Calculated properties

the (EtCp)Ir(CO)2/N2H4 thermal ALD process for Ir on Ir(111) (doses: 10 Pa for 2 s then 100 Pa for 10 s, with 5 s purges) was studied in a mean-field microkinetic model on rev-vdW-DF2 (worse than guessing on published processes) (remark: this model missed its lab check; the precursor already loosens a ligand as it lands; the model has no sink for the precursor's carbon, so any that stays limits growth; self-limited growth), where its net Ir growth per cycle (400 °C) equals 27 atoms/nm².